DFT results

Mg₄Zn₂In₅ (space group P2/m, No. 10)
functional: DFT-r2SCAN
width of hyperbolic range: 0.00 eV
mean interband ε2 from 800 to 2500 nm: 76

Sr2Au4In3Ga (space group P-4m2)
functional: DFT-r2SCAN
width of hyperbolic range: 0.00 eV
mean interband ε2 from 800 to 2500 nm: 41

LaPd₂Ga₃ (space group P6/mmm, No. 191)
functional: DFT-r2SCAN
width of hyperbolic range: 0.00 eV
mean interband ε2 from 800 to 2500 nm: 17

LaPd₂Si (space group Cmcm, No. 63)
functional: DFT-r2SCAN
width of hyperbolic range: 0.00 eV
mean interband ε2 from 800 to 2500 nm: 30

SrNi₄Ga₆ (space group P6̄m2, No. 187)
functional: DFT-r2SCAN
width of hyperbolic range: 0.00 eV
mean interband ε2 from 800 to 2500 nm: 50

CaPtGeSi (space group Cmcm, No. 63)
functional: DFT-r2SCAN
width of hyperbolic range: 0.00 eV
mean interband ε2 from 800 to 2500 nm: 22

La₂Rh₃GaGe₄ (space group P4̄m2, No. 115)
functional: DFT-r2SCAN
width of hyperbolic range: 0.00 eV
mean interband ε2 from 800 to 2500 nm: 33

TiTa₂Ir (space group Ama2, No. 40)
functional: DFT-r2SCAN
width of hyperbolic range: 0.00 eV
mean interband ε2 from 800 to 2500 nm: 47